Relaxed structures from a DFT study of Li on Be's site next to a vacancy of Be in BeO (P63mc)

They can include metastable forms and reference structures, such as a clean host or a free molecule. Learned potentials proposed many of the starting structures, and made any amorphous part.

A periodic cell (Be148LiO150, charge -1, net moment 2 μB), relaxed in DD-r2SCAN (33.8% exact exchange):
299
Lattice="13.3467 0 0 -6.6734 11.5586 0 0 0 12.998" pbc="T T T"
Be -0.002 1.541 0.001
Be 2.668 1.54 -0.001
Be 5.336 1.539 0.003
Be 8.01 1.539 0.011
Be 10.676 1.542 0.004
Be -1.336 3.853 0.003
Be 1.333 3.852 -0.001
Be 4.003 3.851 0
Be 9.345 3.851 0.011
Be -2.671 6.163 0.002
Be -0.001 6.164 0.001
Be 5.339 6.166 0
Be 8.008 6.167 0.003
Be -4.005 8.477 0.001
Be -1.335 8.476 0.002
Be 1.334 8.476 0.001
Be 4.004 8.477 -0.001
Be 6.673 8.477 -0.001
Be -5.341 10.789 0
Be -2.671 10.788 0.001
Be 0 10.789 0.002
Be 2.668 10.788 0.003
Be 5.337 10.789 0.001
O -0.002 1.541 1.637
O 2.666 1.54 1.636
O 5.335 1.536 1.638
O 8.007 1.538 1.644
O 10.676 1.541 1.637
O -1.335 3.854 1.637
O 1.332 3.853 1.636
O 3.998 3.854 1.638
O 6.674 3.852 1.642
O 9.344 3.854 1.644
O -2.668 6.166 1.636
O -0.001 6.165 1.638
O 2.667 6.165 1.636
O 5.334 6.168 1.638
O 8.01 6.17 1.638
O -4.004 8.478 1.636
O -1.335 8.476 1.637
O 1.334 8.476 1.638
O 4.002 8.477 1.636
O 6.672 8.479 1.636
O -5.341 10.789 1.637
O -2.671 10.786 1.636
O -0.001 10.785 1.636
O 2.668 10.787 1.638
O 5.337 10.789 1.637
Be 1.331 0.771 2.167
Be 4.002 0.769 2.166
Be 6.675 0.769 2.176
Be 9.34 0.772 2.18
Be 12.007 0.773 2.171
Be -0.004 3.083 2.169
Be 2.665 3.081 2.164
Be 5.335 3.078 2.154
Be 8.014 3.078 2.181
Be 10.674 3.083 2.18
Be -1.337 5.393 2.171
Be 1.333 5.394 2.166
Be 4.001 5.395 2.163
Be 6.675 5.398 2.154
Be 9.344 5.393 2.176
Be -2.67 7.705 2.168
Be -0.001 7.706 2.168
Be 2.668 7.707 2.166
Be 5.337 7.709 2.164
Be 8.008 7.708 2.166
Be -4.005 10.018 2.166
Be -1.334 10.017 2.168
Be 1.333 10.019 2.171
Be 4.001 10.02 2.169
Be 6.671 10.019 2.167
O 1.331 0.77 3.803
O 3.995 0.767 3.799
O 6.662 0.764 3.796
O 9.346 0.769 3.8
O 12.012 0.77 3.803
O 0 3.082 3.801
O 2.664 3.08 3.799
O 5.333 3.08 3.791
O 8.002 3.085 3.819
O 10.68 3.079 3.8
O -1.335 5.396 3.803
O 1.334 5.394 3.802
O 4.001 5.395 3.798
O 6.672 5.399 3.791
O 9.342 5.406 3.796
O -2.67 7.71 3.8
O -0.001 7.706 3.803
O 2.668 7.705 3.802
O 5.338 7.71 3.799
O 8.006 7.714 3.799
O -4.008 10.019 3.8
O -1.339 10.015 3.8
O 1.333 10.016 3.803
O 4.004 10.017 3.801
O 6.671 10.02 3.803
Be -0.006 1.542 4.335
Be 2.666 1.539 4.333
Be 5.34 1.529 4.328
Be 10.667 1.546 4.342
Be 6.683 3.847 4.254
Be -1.343 3.851 4.342
Be 1.33 3.852 4.332
Be 3.997 3.851 4.321
Be -2.674 6.164 4.342
Be -0.003 6.164 4.335
Be 2.668 6.165 4.333
Be 5.336 6.17 4.321
Be 8.018 6.168 4.328
Be -4.003 8.478 4.331
Be -1.337 8.477 4.334
Be 1.333 8.479 4.335
Be 4.002 8.48 4.332
Be 6.673 8.479 4.333
Be -5.341 10.789 4.333
Be -2.671 10.785 4.331
Be -0.002 10.791 4.342
Be 2.666 10.795 4.342
Be 5.334 10.792 4.335
Be 8.004 1.542 4.401
Be 9.34 3.855 4.401
O 6.49 3.958 5.924
O 7.988 1.425 5.954
O -0.002 1.541 5.97
O 2.664 1.538 5.97
O 5.322 1.517 5.954
O 10.675 1.542 5.97
O -1.311 3.856 5.969
O 1.335 3.854 5.966
O 3.991 3.853 5.951
O 9.433 3.927 5.954
O -2.652 6.194 5.971
O 0.005 6.167 5.969
O 2.67 6.164 5.968
O 5.331 6.175 5.951
O 8.021 6.19 5.954
O -4 8.486 5.965
O -1.333 8.475 5.969
O 1.335 8.47 5.969
O 4.003 8.475 5.966
O 6.673 8.482 5.97
O -5.341 10.789 5.969
O -2.676 10.779 5.965
O -0.017 10.758 5.971
O 2.678 10.765 5.969
O 5.338 10.789 5.97
Be 1.328 0.77 6.5
Be 3.997 0.751 6.502
Be 6.698 0.773 6.491
Be 9.305 0.793 6.484
Be 11.997 0.779 6.497
Be 5.245 2.999 6.544
Be -0.005 3.084 6.498
Be 2.652 3.079 6.503
Be 10.638 3.103 6.484
Be -1.338 5.393 6.494
Be 1.333 5.394 6.499
Be 4.004 5.393 6.502
Be 9.352 5.371 6.491
Be 6.698 5.516 6.544
Be -2.665 7.709 6.499
Be 0 7.705 6.498
Be 2.668 7.706 6.499
Be 5.333 7.721 6.503
Be 8.021 7.72 6.502
Be -4.006 10.018 6.5
Be -1.336 10.011 6.499
Be 1.333 10.02 6.494
Be 3.999 10.02 6.498
Be 6.67 10.023 6.5
O 3.98 0.735 8.137
O 9.358 0.74 8.141
O 1.327 0.767 8.137
O 6.664 0.753 8.144
O 12.013 0.769 8.137
O 5.189 2.987 8.091
O 0.002 3.082 8.138
O 2.632 3.079 8.135
O 10.711 3.084 8.141
O -1.33 5.398 8.138
O 1.334 5.395 8.136
O 4.006 5.392 8.132
O 9.353 5.41 8.144
O 6.681 5.57 8.091
O -2.665 7.714 8.14
O 0 7.705 8.137
O 2.668 7.705 8.136
O 5.323 7.739 8.135
O 8.026 7.743 8.137
O -4.007 10.019 8.138
O -1.34 10.009 8.14
O 1.333 10.011 8.138
O 4.005 10.015 8.138
O 6.672 10.025 8.137
O 8.133 3.009 8.275
Li 6.609 3.89 8.623
Be -0.004 1.541 8.663
Be 2.664 1.536 8.662
Be 5.317 1.53 8.663
Be 8.02 1.453 8.662
Be 10.676 1.541 8.658
Be 3.991 3.83 8.66
Be -1.323 3.853 8.661
Be 1.326 3.852 8.667
Be 9.424 3.885 8.662
Be -2.667 6.174 8.663
Be 0.001 6.165 8.664
Be 2.675 6.16 8.663
Be 5.351 6.187 8.66
Be 8.006 6.188 8.663
Be -3.999 8.485 8.668
Be -1.334 8.475 8.667
Be 1.334 8.474 8.664
Be 4 8.483 8.667
Be 6.675 8.483 8.662
Be -5.341 10.789 8.665
Be -2.675 10.778 8.669
Be -0.007 10.78 8.663
Be 2.674 10.777 8.661
Be 5.336 10.79 8.663
O -0.001 1.541 10.304
O 2.667 1.539 10.303
O 5.334 1.534 10.31
O 8.009 1.531 10.306
O 10.678 1.54 10.305
O -1.331 3.854 10.306
O 1.333 3.854 10.306
O 4.001 3.851 10.305
O 9.351 3.856 10.306
O -2.665 6.168 10.306
O 0.002 6.165 10.304
O 2.67 6.164 10.302
O 5.339 6.167 10.305
O 8.012 6.171 10.31
O -4.001 8.479 10.308
O -1.333 8.475 10.307
O 1.335 8.474 10.304
O 4.002 8.477 10.306
O 6.673 8.479 10.303
O -5.34 10.788 10.304
O -2.671 10.783 10.308
O -0.001 10.782 10.306
O 2.669 10.783 10.306
O 5.337 10.788 10.304
O 6.68 3.848 10.433
Be 1.334 0.771 10.831
Be 4.005 0.771 10.832
Be 6.668 0.771 10.831
Be 9.344 0.769 10.833
Be 12.01 0.771 10.831
Be 0 3.083 10.833
Be 2.673 3.083 10.83
Be 5.356 3.087 10.838
Be 10.679 3.081 10.833
Be -1.334 5.394 10.832
Be 1.337 5.394 10.831
Be 4.011 5.389 10.825
Be 6.677 5.375 10.838
Be 9.339 5.397 10.831
Be -2.669 7.706 10.834
Be 0.001 7.705 10.832
Be 2.67 7.703 10.831
Be 5.34 7.701 10.83
Be 8.008 7.704 10.832
Be -4.005 10.017 10.834
Be -1.335 10.016 10.834
Be 1.334 10.016 10.832
Be 4.003 10.016 10.833
Be 6.672 10.017 10.831
Be 7.995 3.089 10.851
O 1.332 0.77 12.469
O 4 0.767 12.471
O 6.673 0.769 12.472
O 9.344 0.767 12.472
O 12.012 0.77 12.47
O -0.001 3.082 12.471
O 2.665 3.081 12.47
O 5.327 3.074 12.493
O 8.023 3.073 12.495
O 10.681 3.082 12.472
O -1.334 5.394 12.47
O 1.334 5.394 12.47
O 4.004 5.394 12.47
O 6.674 5.407 12.493
O 9.343 5.394 12.472
O -2.669 7.706 12.471
O 0 7.705 12.47
O 2.669 7.705 12.47
O 5.337 7.709 12.47
O 8.008 7.71 12.471
O -4.006 10.018 12.472
O -1.336 10.016 12.471
O 1.334 10.016 12.47
O 4.004 10.017 12.471
O 6.672 10.019 12.469
Be 6.675 3.851 12.99
Be 2.671 6.163 12.996

A periodic cell (Be148LiO150, charge -2, net moment 1 μB), relaxed in DD-r2SCAN (33.8% exact exchange):
299
Lattice="13.3467 0 0 -6.6734 11.5586 0 0 0 12.998" pbc="T T T"
Be -0.001 1.541 0.001
Be 2.67 1.542 -0.001
Be 5.337 1.545 0.005
Be 8.009 1.544 0.014
Be 10.675 1.542 0.005
Be -1.337 3.852 0.004
Be 1.335 3.852 0
Be 4.007 3.851 0.003
Be 9.34 3.85 0.014
Be -2.674 6.162 0.003
Be -0.001 6.164 0.002
Be 2.672 6.162 -0.001
Be 5.342 6.163 0.003
Be 8.004 6.163 0.005
Be -4.007 8.475 0.001
Be -1.336 8.477 0.002
Be 1.334 8.477 0.002
Be 4.004 8.475 0
Be 6.673 8.474 -0.001
Be -5.34 10.788 0
Be -2.67 10.79 0.001
Be 0 10.792 0.003
Be 2.668 10.789 0.004
Be 5.338 10.788 0.001
O -0.001 1.541 1.635
O 2.666 1.54 1.634
O 5.335 1.537 1.637
O 8.007 1.54 1.645
O 10.678 1.54 1.634
O -1.335 3.854 1.636
O 1.332 3.854 1.634
O 3.998 3.855 1.637
O 6.673 3.852 1.641
O 9.343 3.853 1.645
O -2.668 6.166 1.635
O -0.001 6.165 1.637
O 2.666 6.166 1.635
O 5.334 6.168 1.637
O 8.009 6.168 1.637
O -4.004 8.478 1.635
O -1.335 8.476 1.636
O 1.333 8.476 1.637
O 4.001 8.477 1.634
O 6.672 8.479 1.634
O -5.34 10.788 1.636
O -2.671 10.787 1.635
O -0.001 10.785 1.635
O 2.668 10.786 1.636
O 5.338 10.788 1.635
Be 1.334 0.772 2.169
Be 4.006 0.773 2.171
Be 6.674 0.775 2.182
Be 9.338 0.775 2.182
Be 12.007 0.773 2.172
Be -0.003 3.084 2.17
Be 2.67 3.083 2.169
Be 5.343 3.084 2.181
Be 8.002 3.085 2.21
Be 10.67 3.083 2.182
Be -1.34 5.393 2.173
Be 1.334 5.394 2.169
Be 4.005 5.393 2.171
Be 6.673 5.389 2.181
Be 9.339 5.39 2.182
Be -2.671 7.704 2.17
Be -0.002 7.706 2.17
Be 2.668 7.706 2.169
Be 5.337 7.704 2.169
Be 8.006 7.702 2.171
Be -4.004 10.017 2.168
Be -1.334 10.02 2.17
Be 1.333 10.021 2.173
Be 4.001 10.019 2.17
Be 6.671 10.017 2.169
O 1.332 0.769 3.801
O 3.994 0.766 3.798
O 6.663 0.764 3.794
O 9.353 0.766 3.797
O 12.016 0.768 3.802
O 0 3.08 3.799
O 2.659 3.079 3.795
O 5.324 3.076 3.795
O 8.003 3.085 3.828
O 10.686 3.075 3.797
O -1.336 5.395 3.803
O 1.331 5.395 3.801
O 3.997 5.397 3.796
O 6.671 5.409 3.795
O 9.342 5.406 3.794
O -2.67 7.71 3.799
O -0.002 7.706 3.802
O 2.667 7.708 3.801
O 5.336 7.716 3.795
O 8.007 7.716 3.798
O -4.007 10.019 3.8
O -1.339 10.015 3.799
O 1.333 10.017 3.803
O 4.006 10.017 3.799
O 6.673 10.02 3.801
Be -0.003 1.542 4.335
Be 2.67 1.542 4.335
Be 5.343 1.546 4.339
Be 10.668 1.546 4.341
Be -1.344 3.848 4.343
Be 1.332 3.851 4.335
Be 4.006 3.85 4.342
Be -2.681 6.16 4.345
Be -0.005 6.163 4.336
Be 2.671 6.163 4.336
Be 5.342 6.163 4.342
Be 8.006 6.157 4.339
Be -4.007 8.475 4.334
Be -1.339 8.478 4.335
Be 1.333 8.48 4.336
Be 4.004 8.479 4.335
Be 6.672 8.474 4.335
Be -5.34 10.788 4.333
Be -2.67 10.79 4.334
Be -0.002 10.799 4.345
Be 2.668 10.798 4.343
Be 5.336 10.79 4.335
Be 8.004 1.556 4.41
Be 9.328 3.848 4.41
Be 6.672 3.853 4.429
O 8.01 1.388 5.95
O 9.476 3.927 5.95
O 0.002 1.538 5.969
O 2.662 1.537 5.969
O 5.327 1.521 5.952
O 10.686 1.536 5.969
O -1.299 3.855 5.969
O 1.326 3.854 5.966
O 3.945 3.861 5.953
O 6.519 3.941 5.965
O -2.65 6.197 5.971
O 0.002 6.169 5.969
O 2.656 6.172 5.967
O 5.302 6.211 5.953
O 8.019 6.184 5.952
O -4.002 8.485 5.966
O -1.336 8.476 5.969
O 1.331 8.472 5.969
O 3.998 8.483 5.966
O 6.672 8.484 5.969
O -5.34 10.788 5.968
O -2.676 10.782 5.966
O -0.019 10.754 5.971
O 2.685 10.755 5.969
O 5.342 10.787 5.969
Be 1.334 0.771 6.498
Be 4.012 0.773 6.497
Be 6.698 0.794 6.483
Be 9.314 0.782 6.481
Be 12.003 0.775 6.496
Be 0 3.084 6.497
Be 2.662 3.086 6.5
Be 5.342 3.093 6.502
Be 10.652 3.101 6.481
Be -1.342 5.392 6.491
Be 1.333 5.394 6.496
Be 4.009 5.39 6.488
Be 6.665 5.385 6.502
Be 9.334 5.36 6.483
Be -2.67 7.708 6.496
Be -0.003 7.707 6.495
Be 2.668 7.707 6.496
Be 5.331 7.71 6.5
Be 8.009 7.696 6.497
Be -4.004 10.017 6.498
Be -1.337 10.016 6.496
Be 1.332 10.024 6.491
Be 4.002 10.015 6.497
Be 6.673 10.017 6.498
O 3.979 0.735 8.137
O 9.365 0.734 8.143
O 1.328 0.766 8.137
O 6.666 0.754 8.143
O 12.017 0.767 8.139
O 5.18 2.991 8.086
O 0.003 3.08 8.141
O 2.625 3.078 8.139
O 10.72 3.08 8.143
O -1.331 5.397 8.139
O 1.331 5.396 8.137
O 3.999 5.396 8.131
O 9.352 5.408 8.143
O 6.672 5.576 8.086
O -2.666 7.714 8.141
O -0.001 7.706 8.137
O 2.665 7.708 8.137
O 5.32 7.746 8.139
O 8.026 7.744 8.137
O -4.007 10.018 8.138
O -1.34 10.009 8.141
O 1.333 10.012 8.139
O 4.007 10.015 8.141
O 6.673 10.025 8.137
O 8.15 3 8.291
Be 5.316 1.547 8.646
Be 3.996 3.83 8.644
Li 6.623 3.882 8.555
Be 5.354 6.182 8.644
Be 7.992 6.181 8.646
Be -0.001 1.541 8.662
Be 2.667 1.54 8.657
Be 8.023 1.45 8.654
Be 10.679 1.54 8.656
Be -1.321 3.852 8.66
Be 1.328 3.852 8.665
Be 9.428 3.885 8.654
Be -2.673 6.172 8.658
Be -0.001 6.165 8.661
Be 2.678 6.159 8.658
Be -4.003 8.483 8.664
Be -1.336 8.476 8.665
Be 1.334 8.476 8.661
Be 4.001 8.482 8.665
Be 6.673 8.478 8.657
Be -5.339 10.788 8.662
Be -2.675 10.783 8.664
Be -0.008 10.787 8.658
Be 2.676 10.775 8.66
Be 5.338 10.788 8.662
O 0 1.541 10.305
O 2.667 1.54 10.304
O 5.334 1.534 10.307
O 8.011 1.528 10.306
O 10.679 1.54 10.306
O -1.329 3.855 10.308
O 1.331 3.855 10.308
O 3.998 3.853 10.305
O 9.355 3.856 10.306
O -2.666 6.168 10.306
O 0 6.166 10.305
O 2.667 6.165 10.303
O 5.336 6.169 10.305
O 8.012 6.171 10.307
O -4.001 8.479 10.308
O -1.334 8.475 10.307
O 1.333 8.474 10.305
O 4 8.477 10.308
O 6.673 8.479 10.304
O -5.339 10.788 10.305
O -2.671 10.783 10.308
O -0.002 10.782 10.306
O 2.67 10.782 10.308
O 5.338 10.788 10.305
O 6.681 3.848 10.416
Be 1.336 0.772 10.829
Be 4.008 0.774 10.828
Be 6.666 0.775 10.827
Be 9.342 0.77 10.833
Be 12.01 0.771 10.83
Be 0.001 3.084 10.833
Be 2.676 3.085 10.827
Be 5.359 3.091 10.824
Be 7.991 3.092 10.842
Be 10.677 3.082 10.833
Be -1.336 5.395 10.831
Be 1.337 5.394 10.829
Be 4.013 5.389 10.821
Be 6.675 5.372 10.824
Be 9.335 5.397 10.827
Be -2.67 7.705 10.831
Be 0 7.705 10.831
Be 2.67 7.703 10.829
Be 5.339 7.697 10.827
Be 8.006 7.7 10.828
Be -4.004 10.017 10.833
Be -1.335 10.018 10.831
Be 1.333 10.017 10.831
Be 4.003 10.015 10.833
Be 6.673 10.015 10.829
O 1.333 0.77 12.469
O 4 0.768 12.47
O 6.673 0.77 12.471
O 9.344 0.767 12.472
O 12.012 0.77 12.469
O -0.001 3.081 12.471
O 2.665 3.081 12.47
O 5.328 3.076 12.488
O 8.022 3.074 12.49
O 10.681 3.082 12.472
O -1.334 5.395 12.47
O 1.333 5.395 12.469
O 4.003 5.394 12.469
O 6.673 5.406 12.488
O 9.343 5.393 12.471
O -2.67 7.706 12.47
O -0.001 7.706 12.47
O 2.668 7.706 12.469
O 5.337 7.709 12.47
O 8.008 7.71 12.47
O -4.006 10.018 12.471
O -1.336 10.017 12.47
O 1.334 10.016 12.47
O 4.004 10.018 12.471
O 6.672 10.019 12.469
Be 6.674 3.852 12.996

A periodic cell (Be148LiO150, net moment 3 μB), relaxed in r2SCAN:
299
Lattice="13.4541 0 0 -6.727 11.6516 0 0 0 13.1118" pbc="T T T"
Be -0.001 1.554 0
Be 2.69 1.553 -0.001
Be 5.379 1.553 -0.001
Be 8.073 1.553 -0.001
Be 10.763 1.553 -0.001
Be -1.346 3.883 0
Be 1.344 3.883 0
Be 4.034 3.881 0.001
Be 9.419 3.881 0.001
Be -2.691 6.214 -0.001
Be -0.001 6.215 0.001
Be 2.69 6.214 -0.001
Be 5.381 6.217 0.005
Be 8.072 6.217 0.005
Be -4.035 8.547 0
Be -1.345 8.546 0
Be 1.344 8.546 0
Be 4.034 8.547 0
Be 6.726 8.547 0
Be -5.382 10.877 0.001
Be -2.691 10.876 -0.001
Be 2.69 10.876 -0.001
Be 5.381 10.877 0.001
O -0.001 10.872 1.649
O 5.38 1.549 1.653
O 8.073 1.549 1.653
O -0.001 1.553 1.652
O 2.689 1.553 1.651
O 10.764 1.553 1.651
O -1.345 3.884 1.652
O 1.344 3.884 1.652
O 4.031 3.885 1.653
O 6.726 3.884 1.654
O 9.421 3.885 1.653
O -2.691 6.215 1.651
O -0.001 6.214 1.652
O 2.689 6.215 1.651
O 5.38 6.215 1.659
O 8.073 6.215 1.659
O -4.037 8.545 1.652
O -1.346 8.544 1.652
O 1.345 8.544 1.652
O 4.035 8.545 1.652
O 6.726 8.546 1.651
O -5.383 10.875 1.652
O -2.692 10.873 1.651
O 2.691 10.873 1.651
O 5.381 10.875 1.652
Be 1.344 0.777 2.185
Be 4.034 0.775 2.182
Be 6.726 0.773 2.18
Be 9.419 0.775 2.182
Be 12.108 0.777 2.185
Be -0.001 3.107 2.184
Be 2.688 3.106 2.184
Be 5.378 3.104 2.173
Be 8.075 3.104 2.173
Be 10.765 3.106 2.184
Be -1.345 5.437 2.184
Be 1.344 5.437 2.184
Be 4.033 5.436 2.181
Be 6.726 5.434 2.176
Be 9.42 5.436 2.181
Be -2.691 7.768 2.184
Be -0.001 7.768 2.185
Be 2.689 7.768 2.184
Be 5.381 7.771 2.181
Be 8.072 7.771 2.181
Be -4.037 10.099 2.183
Be -1.346 10.097 2.183
Be 1.344 10.097 2.183
Be 4.036 10.099 2.183
Be 6.726 10.1 2.185
O 1.344 0.776 3.837
O 4.032 0.773 3.832
O 6.726 0.772 3.829
O 9.421 0.773 3.832
O 12.109 0.776 3.837
O -0.001 3.106 3.835
O 2.687 3.105 3.834
O 5.377 3.104 3.827
O 8.076 3.104 3.827
O 10.766 3.105 3.834
O -1.346 5.438 3.836
O 1.345 5.438 3.836
O 4.035 5.436 3.831
O 9.418 5.436 3.831
O -2.693 7.767 3.836
O -0.001 7.767 3.836
O 2.691 7.767 3.836
O 5.384 7.77 3.832
O 8.068 7.77 3.832
O -4.039 10.097 3.835
O -1.347 10.096 3.835
O 1.345 10.096 3.835
O 4.037 10.097 3.835
O 6.726 10.098 3.837
O 6.726 5.43 3.854
Be 6.726 3.875 4.333
Be 5.379 1.545 4.358
Be 8.074 1.545 4.358
Be -0.001 1.554 4.37
Be 2.689 1.552 4.37
Be 10.764 1.552 4.37
Be -1.344 3.883 4.369
Be 1.343 3.883 4.369
Be 4.03 3.882 4.365
Be 9.423 3.882 4.365
Be -2.692 6.214 4.368
Be -0.001 6.215 4.369
Be 2.69 6.214 4.368
Be 5.385 6.212 4.354
Be 8.067 6.212 4.354
Be -4.037 8.545 4.366
Be -1.346 8.544 4.37
Be 1.345 8.544 4.37
Be 4.035 8.545 4.366
Be 6.726 8.548 4.369
Be -5.382 10.876 4.37
Be -2.692 10.872 4.367
Be -0.001 10.872 4.369
Be 2.69 10.872 4.367
Be 5.381 10.876 4.37
O 5.378 1.534 6.001
O 8.075 1.534 6.001
O -0.001 1.554 6.021
O 2.687 1.552 6.022
O 10.765 1.552 6.022
O 6.726 3.695 5.986
O -1.34 3.885 6.019
O 1.339 3.885 6.019
O 4.018 3.886 6.008
O 9.435 3.886 6.008
O -2.69 6.215 6.021
O -0.001 6.216 6.02
O 2.689 6.215 6.021
O 5.272 6.283 5.986
O 8.181 6.283 5.986
O -4.034 8.548 6.019
O -1.346 8.542 6.021
O 1.345 8.542 6.021
O 4.033 8.548 6.019
O 6.726 8.553 6.025
O -5.382 10.876 6.022
O -2.692 10.869 6.017
O -0.001 10.869 6.019
O 2.691 10.869 6.017
O 5.381 10.876 6.022
Be 1.342 0.778 6.559
Be 4.023 0.766 6.565
Be 6.726 0.771 6.56
Be 9.43 0.766 6.565
Be 12.111 0.778 6.559
Be -0.001 3.106 6.559
Be 2.674 3.104 6.563
Be 5.302 3.075 6.599
Be 8.151 3.075 6.599
Be 10.778 3.104 6.563
Be -1.34 5.431 6.562
Be 1.339 5.431 6.562
Be 4.026 5.408 6.582
Be 9.426 5.408 6.582
Be -2.69 7.768 6.56
Be -0.001 7.768 6.558
Be 2.688 7.768 6.56
Be 5.393 7.797 6.579
Be 8.06 7.797 6.579
Be -4.039 10.105 6.561
Be -1.345 10.096 6.558
Be 1.344 10.096 6.558
Be 4.038 10.105 6.561
Be 6.726 10.109 6.56
O 4.014 0.744 8.205
O 9.439 0.744 8.205
O 1.339 0.774 8.207
O 6.726 0.776 8.201
O 12.114 0.774 8.207
O 5.226 3.021 8.16
O 8.226 3.021 8.16
O -0.001 3.107 8.208
O 2.651 3.106 8.207
O 10.802 3.106 8.207
O -1.341 5.439 8.207
O 1.34 5.439 8.207
O 4.026 5.438 8.211
O 9.426 5.438 8.211
O -2.689 7.769 8.208
O -0.001 7.768 8.207
O 2.687 7.769 8.208
O 5.366 7.801 8.211
O 8.087 7.801 8.211
O -4.038 10.098 8.207
O -1.346 10.095 8.207
O 1.344 10.095 8.207
O 4.036 10.098 8.207
O 6.726 10.103 8.209
O 6.726 5.59 8.329
Be -0.001 1.554 8.744
Be 2.685 1.551 8.741
Be 5.358 1.552 8.736
Be 8.095 1.552 8.736
Be 10.768 1.551 8.741
Li 6.726 3.823 8.686
Be -1.336 3.882 8.747
Be 1.335 3.882 8.747
Be 4.022 3.858 8.745
Be 9.431 3.858 8.745
Be -2.683 6.213 8.746
Be -0.001 6.217 8.745
Be 2.682 6.213 8.746
Be 5.331 6.262 8.748
Be 8.122 6.262 8.748
Be -1.343 8.546 8.744
Be 1.342 8.546 8.744
Be -4.025 8.559 8.748
Be 4.024 8.559 8.748
Be -5.382 10.878 8.745
Be -2.693 10.869 8.746
Be -0.001 10.881 8.741
Be 2.692 10.869 8.746
Be 5.381 10.878 8.745
Be 6.726 8.556 8.752
O -0.001 1.554 10.394
O 2.688 1.553 10.393
O 5.379 1.552 10.394
O 8.074 1.552 10.394
O 10.764 1.553 10.393
O -1.342 3.886 10.397
O 1.341 3.886 10.397
O 4.028 3.884 10.398
O 9.424 3.884 10.398
O -2.688 6.216 10.394
O -0.001 6.216 10.394
O 2.687 6.216 10.394
O 5.374 6.223 10.398
O 8.079 6.223 10.398
O -4.034 8.548 10.396
O -1.345 8.545 10.394
O 1.344 8.545 10.394
O 4.032 8.548 10.396
O 6.726 8.548 10.397
O -5.382 10.876 10.394
O -2.691 10.873 10.396
O -0.001 10.875 10.392
O 2.69 10.873 10.396
O 5.381 10.876 10.394
O 6.726 3.896 10.522
Be 1.346 0.779 10.928
Be 4.039 0.781 10.926
Be 6.726 0.785 10.921
Be 9.413 0.78 10.926
Be 12.107 0.779 10.928
Be -0.001 3.108 10.931
Be 2.691 3.107 10.928
Be 5.394 3.117 10.931
Be 8.059 3.117 10.931
Be 10.762 3.107 10.928
Be -1.345 5.437 10.93
Be 1.343 5.437 10.93
Be 4.032 5.43 10.928
Be 6.726 5.423 10.943
Be 9.421 5.43 10.928
Be -2.689 7.768 10.929
Be -0.001 7.769 10.928
Be 2.688 7.768 10.929
Be 5.38 7.774 10.933
Be 8.073 7.774 10.933
Be -4.035 10.102 10.931
Be -1.344 10.101 10.927
Be 1.343 10.101 10.927
Be 4.033 10.102 10.931
Be 6.726 10.103 10.93
O 1.344 0.777 12.579
O 4.033 0.775 12.579
O 6.726 0.777 12.578
O 9.42 0.775 12.579
O 12.109 0.777 12.579
O -0.001 3.107 12.581
O 2.686 3.107 12.58
O 5.37 3.102 12.599
O 8.083 3.102 12.599
O 10.767 3.107 12.58
O -1.345 5.438 12.58
O 1.344 5.438 12.58
O 4.036 5.439 12.581
O 9.417 5.439 12.581
O 6.726 5.456 12.603
O -2.691 7.769 12.579
O -0.001 7.768 12.579
O 2.689 7.769 12.579
O 5.379 7.772 12.581
O 8.073 7.772 12.581
O -4.037 10.099 12.58
O -1.346 10.098 12.578
O 1.345 10.098 12.578
O 4.036 10.099 12.58
O 6.726 10.1 12.579
Be 6.726 3.883 13.099
Be -0.001 10.877 13.109
